First-principles data

crystal	space group	functional	result
Li2AgPdF6	P1, no. 1	r²SCAN	electron mass 16° off the [01−1] direction 3.0 m_e; electron mass 9° off the [111] direction 4.5 m_e; electron mass in a direction 21° away from the perpendicular to the b–c plane 19 m_e
GaSe2	P-1, no. 2	r²SCAN+rVV10	effective electron mass at 2° to the a direction 0.17 m_e; electron effective mass me* at 9° from the (001) normal 0.52 m_e; effective electron mass at 10° to the b* axis 3.5 m_e